DFT results

amorphous indium gallium zinc oxide with an atomic ratio of In:Ga:Zn = 3:1:1, O atom (neighbours Ga at 1.95 Å (which has 5 O), Zn at 2.00 Å (4 O), In at 2.10 Å (5 O), In at 2.35 Å (6 O)), defect-free, melt-quenched sample 2, broadened by 1 eV, energy scale aligned to the experimental peak of ZnO
functional: LAK with a full core hole on r2SCAN geometries
remark: such values missed their lab check; a learned potential made the glass
leading-edge position of the O K-edge XAS at σ_abs = 0.25 Mb: 532.12 eV
absorption-weighted mean photon energy ⟨E⟩ at the O K edge from 528 to 548 eV: 538.45 eV
E_peak (O K-edge XAS, peak 1 of 2): 534.5 eV
position of the 2nd of 2 oxygen K-edge absorption peaks: 539.1 eV

amorphous InGaZnO4, O atom (neighbours Zn at 2.09 Å (which has 5 O), Ga at 2.11 Å (5 O), In at 2.14 Å (5 O), In at 2.18 Å (5 O)), defect-free, quenched sample 2, 1 eV broadening, energy scale calibrated to ZnO's measured peak
functional: r2SCAN with half a core hole
remark: such values missed their lab check; a learned potential made the glass
leading-edge position of the O K-edge XAS at σ_abs = 0.25 Mb: 531.59 eV
absorption-weighted mean photon energy ⟨E⟩ at the O K edge from 528 to 548 eV: 538.61 eV
E_peak (O K-edge XAS, peak 1 of 5): 533.3 eV
position of the 2nd of 5 oxygen K-edge absorption peaks: 534.8 eV
photon energy at the 3rd of 5 O K-edge absorption maxima: 536.9 eV
E_peak (O K-edge XAS, peak 4 of 5): 540.2 eV

amorphous indium gallium zinc oxide with an atomic ratio of In:Ga:Zn = 2:1:2, O atom (of a hydroxyl; neighbours Ga at 2.04 Å (which has 5 O), Ga at 2.07 Å (5 O), Zn at 2.13 Å (5 O); H at 0.974 Å; 0.97 Å from the defect) at interstitial H (charge +1; as a hydroxyl; nearest metals Ga at 2.3 Å, Zn at 2.4 Å, Ga at 2.5 Å, Ga at 2.9 Å and In at 3.3 Å), 1 eV broadening, energies calibrated against the measured ZnO peak
functional: r2SCAN with half a core hole
remark: such values missed their lab check; a learned potential made the glass; includes a lasting rearrangement of the glass
leading-edge position of the O K-edge XAS at σ_abs = 0.25 Mb: 534.55 eV
absorption-weighted mean photon energy ⟨E⟩ at the O K edge from 528 to 548 eV: 540.31 eV
E_peak (O K-edge XAS, peak 1 of 3): 536.6 eV
position of the 2nd of 3 oxygen K-edge absorption peaks: 540.1 eV
photon energy at the 3rd of 3 O K-edge absorption maxima: 544.2 eV

amorphous In-Ga-Zn oxide (In:Ga:Zn = 4:2:3), O atom (neighbours In at 2.16 Å (which has 5 O), In at 2.17 Å (6 O), In at 2.20 Å (6 O), In at 2.26 Å (6 O)), defect-free, quenched sample 2, 1 eV broadening, energy scale calibrated to ZnO's measured peak
functional: r2SCAN with half a core hole
remark: such values missed their lab check; a learned potential made the glass
leading-edge position of the O K-edge XAS at σ_abs = 0.25 Mb: 531.39 eV
absorption-weighted mean photon energy ⟨E⟩ at the O K edge from 528 to 548 eV: 538.57 eV
E_peak (O K-edge XAS, peak 1 of 2): 533.4 eV
position of the 2nd of 2 oxygen K-edge absorption peaks: 538.5 eV

amorphous In-Ga-Zn oxide (In:Ga:Zn = 1:2:1), O atom (neighbours Ga at 1.86 Å (which has 3 O), Ga at 1.89 Å (5 O), Zn at 1.93 Å (4 O); 2.48 Å from the defect) at an O vacancy (charge 0; the missing O was bonded to 2 Ga and 1 Zn; nearest metals Ga at 1.5 Å, Ga at 1.6 Å, Zn at 2.1 Å, Zn at 3.4 Å and Ga at 3.5 Å), 1 eV broadening, energy scale calibrated to ZnO's measured peak
functional: r2SCAN with a full core hole
remark: such values missed their lab check; a learned potential made the glass
leading-edge position of the O K-edge XAS at σ_abs = 0.25 Mb: 532.12 eV
absorption-weighted mean photon energy ⟨E⟩ at the O K edge from 528 to 548 eV: 539.01 eV
E_peak (O K-edge XAS, peak 1 of 3): 534.1 eV
position of the 2nd of 3 oxygen K-edge absorption peaks: 538.8 eV
photon energy at the 3rd of 3 O K-edge absorption maxima: 543.8 eV

amorphous indium gallium zinc oxide with an atomic ratio of In:Ga:Zn = 1:3:2, O atom (neighbours Ga at 1.87 Å (which has 4 O), Zn at 1.95 Å (4 O), In at 2.15 Å (6 O), In at 2.24 Å (6 O)), defect-free, melt-quenched sample 2, broadened by 1 eV, energy scale aligned to the experimental peak of ZnO
functional: LAK with a full core hole on r2SCAN geometries
remark: such values missed their lab check; a learned potential made the glass
leading-edge position of the O K-edge XAS at σ_abs = 0.25 Mb: 532.64 eV
absorption-weighted mean photon energy ⟨E⟩ at the O K edge from 528 to 548 eV: 538.72 eV
E_peak (O K-edge XAS, peak 1 of 2): 534.3 eV
position of the 2nd of 2 oxygen K-edge absorption peaks: 538.2 eV

amorphous indium gallium zinc oxide with an atomic ratio of In:Ga:Zn = 5:1:6, O atom (neighbours Zn at 1.90 Å (which has 4 O), Zn at 1.91 Å (4 O), Zn at 1.98 Å (4 O)), defect-free, melt-quenched sample 3, broadened by 1 eV, energy scale aligned to the experimental peak of ZnO
functional: r2SCAN with a full core hole
remark: such values missed their lab check; a learned potential made the glass
leading-edge position of the O K-edge XAS at σ_abs = 0.25 Mb: 531.78 eV
absorption-weighted mean photon energy ⟨E⟩ at the O K edge from 528 to 548 eV: 538.30 eV
E_peak (O K-edge XAS, peak 1 of 2): 535.5 eV
position of the 2nd of 2 oxygen K-edge absorption peaks: 544.0 eV

amorphous indium gallium zinc oxide with an atomic ratio of In:Ga:Zn = 10:1:1, O atom (neighbours In at 2.10 Å (which has 6 O), In at 2.17 Å (7 O), In at 2.26 Å (6 O), In at 2.58 Å (6 O)), defect-free, melt-quenched sample 2, broadened by 1 eV, energy scale aligned to the experimental peak of ZnO
functional: r2SCAN with a full core hole
remark: such values missed their lab check; a learned potential made the glass
leading-edge position of the O K-edge XAS at σ_abs = 0.25 Mb: 531.35 eV
absorption-weighted mean photon energy ⟨E⟩ at the O K edge from 528 to 548 eV: 537.93 eV
E_peak (O K-edge XAS, peak 1 of 2): 533.2 eV
position of the 2nd of 2 oxygen K-edge absorption peaks: 538.0 eV

a-In2O3, O atom (of a hydroxyl; neighbours In at 2.19 Å (which has 5 O), In at 2.25 Å (5 O), In at 2.54 Å (6 O); H at 0.978 Å; 0.98 Å from the defect) at interstitial H (charge +1; as a hydroxyl; nearest metals In at 2.6 Å, In at 2.6 Å, In at 2.6 Å, In at 3.1 Å and In at 3.5 Å), 1 eV broadening, energies calibrated against the measured ZnO peak
functional: r2SCAN with half a core hole
remark: such values missed their lab check; a learned potential made the glass
leading-edge position of the O K-edge XAS at σ_abs = 0.25 Mb: 533.11 eV
absorption-weighted mean photon energy ⟨E⟩ at the O K edge from 528 to 548 eV: 539.72 eV
E_peak (O K-edge XAS, peak 1 of 3): 536.7 eV
position of the 2nd of 3 oxygen K-edge absorption peaks: 538.8 eV
photon energy at the 3rd of 3 O K-edge absorption maxima: 540.1 eV

amorphous In-Ga-Zn oxide (In:Ga:Zn = 1:1:2), O atom (neighbours Ga at 1.78 Å (which has 3 O), Zn at 1.96 Å (4 O), Zn at 2.02 Å (4 O); 3.41 Å from the defect) at an O vacancy (charge +2; the missing O was bonded to 1 In, 1 Ga and 2 Zn; nearest metals Zn at 2.4 Å, In at 2.5 Å, Zn at 2.7 Å, Zn at 2.9 Å and Ga at 3.0 Å), 1 eV broadening, energy scale calibrated to ZnO's measured peak
functional: r2SCAN with half a core hole
remark: such values missed their lab check; a learned potential made the glass; includes a lasting rearrangement of the glass
leading-edge position of the O K-edge XAS at σ_abs = 0.25 Mb: 531.49 eV
absorption-weighted mean photon energy ⟨E⟩ at the O K edge from 528 to 548 eV: 538.71 eV
E_peak (O K-edge XAS, peak 1 of 3): 533.0 eV
position of the 2nd of 3 oxygen K-edge absorption peaks: 538.6 eV
photon energy at the 3rd of 3 O K-edge absorption maxima: 540.3 eV

amorphous indium gallium zinc oxide with an atomic ratio of In:Ga:Zn = 4:1:1, O atom (neighbours Zn at 1.97 Å (which has 4 O), Zn at 2.08 Å (5 O), In at 2.12 Å (5 O), In at 2.21 Å (6 O)), defect-free, melt-quenched sample 4, broadened by 1 eV, energy scale aligned to the experimental peak of ZnO
functional: r2SCAN with half a core hole
remark: such values missed their lab check; a learned potential made the glass
leading-edge position of the O K-edge XAS at σ_abs = 0.25 Mb: 531.84 eV
absorption-weighted mean photon energy ⟨E⟩ at the O K edge from 528 to 548 eV: 538.44 eV
E_peak (O K-edge XAS, peak 1 of 2): 534.4 eV
position of the 2nd of 2 oxygen K-edge absorption peaks: 538.8 eV

amorphous In-Zn oxide (In:Zn = 1:3), O atom (neighbours Zn at 1.90 Å (which has 4 O), Zn at 2.04 Å (5 O), In at 2.09 Å (5 O), Zn at 2.22 Å (5 O)), defect-free, quenched sample 2, 1 eV broadening, energy scale calibrated to ZnO's measured peak
functional: LAK with a full core hole on r2SCAN geometries
remark: such values missed their lab check; a learned potential made the glass
leading-edge position of the O K-edge XAS at σ_abs = 0.25 Mb: 531.57 eV
absorption-weighted mean photon energy ⟨E⟩ at the O K edge from 528 to 548 eV: 538.48 eV
E_peak (O K-edge XAS, peak 1 of 2): 533.3 eV
position of the 2nd of 2 oxygen K-edge absorption peaks: 539.0 eV

amorphous oxide of In and Ga in the atomic ratio 1:1, O atom (neighbours Ga at 1.83 Å (which has 4 O), Ga at 1.86 Å (4 O), Ga at 1.96 Å (5 O)), defect-free, melt-quenched sample 3, broadened by 1 eV, energy scale aligned to the experimental peak of ZnO
functional: LAK with a full core hole on r2SCAN geometries
remark: such values missed their lab check; a learned potential made the glass
leading-edge position of the O K-edge XAS at σ_abs = 0.25 Mb: 533.05 eV
absorption-weighted mean photon energy ⟨E⟩ at the O K edge from 528 to 548 eV: 538.66 eV
E_peak (O K-edge XAS, peak 1 of 2): 535.6 eV
position of the 2nd of 2 oxygen K-edge absorption peaks: 543.2 eV

amorphous In-Ga-Zn oxide (In:Ga:Zn = 5:1:3), O atom (neighbours Ga at 1.82 Å (which has 4 O), In at 2.08 Å (5 O), In at 2.18 Å (6 O)), defect-free, quenched sample 3, 1 eV broadening, energy scale calibrated to ZnO's measured peak
functional: r2SCAN with a full core hole
remark: such values missed their lab check; a learned potential made the glass
leading-edge position of the O K-edge XAS at σ_abs = 0.25 Mb: 531.66 eV
absorption-weighted mean photon energy ⟨E⟩ at the O K edge from 528 to 548 eV: 538.71 eV
E_peak (O K-edge XAS, peak 1 of 4): 533.7 eV
position of the 2nd of 4 oxygen K-edge absorption peaks: 537.1 eV
photon energy at the 3rd of 4 O K-edge absorption maxima: 541.4 eV
E_peak (O K-edge XAS, peak 4 of 4): 544.3 eV

amorphous indium gallium zinc oxide with an atomic ratio of In:Ga:Zn = 2:2:1, O atom (neighbours Ga at 1.85 Å (which has 4 O), In at 2.09 Å (6 O), In at 2.11 Å (6 O)), defect-free, melt-quenched sample 4, broadened by 1 eV, energy scale aligned to the experimental peak of ZnO
functional: r2SCAN with a full core hole
remark: such values missed their lab check; a learned potential made the glass
leading-edge position of the O K-edge XAS at σ_abs = 0.25 Mb: 531.79 eV
absorption-weighted mean photon energy ⟨E⟩ at the O K edge from 528 to 548 eV: 538.54 eV
E_peak (O K-edge XAS, peak 1 of 5): 533.5 eV
position of the 2nd of 5 oxygen K-edge absorption peaks: 537.8 eV
photon energy at the 3rd of 5 O K-edge absorption maxima: 539.5 eV
E_peak (O K-edge XAS, peak 4 of 5): 543.2 eV

amorphous indium gallium zinc oxide with an atomic ratio of In:Ga:Zn = 3:1:2, O atom (neighbours In at 2.08 Å (which has 6 O), In at 2.08 Å (5 O), In at 2.21 Å (6 O)), 1 eV broadening applied, energies calibrated with the experimental ZnO peak, for defect-free quenched realization 3 after reorganising to a lower-energy structure
functional: LAK with a full core hole on r2SCAN geometries
remark: such values missed their lab check; a learned potential made the glass
leading-edge position of the O K-edge XAS at σ_abs = 0.25 Mb: 531.01 eV
absorption-weighted mean photon energy ⟨E⟩ at the O K edge from 528 to 548 eV: 538.26 eV
E_peak (O K-edge XAS, peak 1 of 4): 532.9 eV
position of the 2nd of 4 oxygen K-edge absorption peaks: 535.2 eV
photon energy at the 3rd of 4 O K-edge absorption maxima: 538.4 eV
E_peak (O K-edge XAS, peak 4 of 4): 542.5 eV

amorphous indium gallium zinc oxide with an atomic ratio of In:Ga:Zn = 2:1:1, O atom (neighbours Zn at 1.90 Å (which has 4 O), Ga at 1.97 Å (5 O), In at 2.05 Å (6 O)), defect-free, melt-quenched sample 3, broadened by 1 eV, energy scale aligned to the experimental peak of ZnO
functional: r2SCAN with half a core hole
remark: such values missed their lab check; a learned potential made the glass
leading-edge position of the O K-edge XAS at σ_abs = 0.25 Mb: 531.46 eV
absorption-weighted mean photon energy ⟨E⟩ at the O K edge from 528 to 548 eV: 538.81 eV
E_peak (O K-edge XAS, peak 1 of 4): 534.6 eV
position of the 2nd of 4 oxygen K-edge absorption peaks: 537.4 eV
photon energy at the 3rd of 4 O K-edge absorption maxima: 541.2 eV
E_peak (O K-edge XAS, peak 4 of 4): 544.2 eV